{"compound": "Sn2GeSiO8", "space_group": "No. 65", "method": "LDA", "theoretical energy gap [eV]": 1.5}
{"compound": "ZrVSn", "space_group": "P4/nmm", "method": "HSE12s", "theoretical energy gap [eV]": 0.0}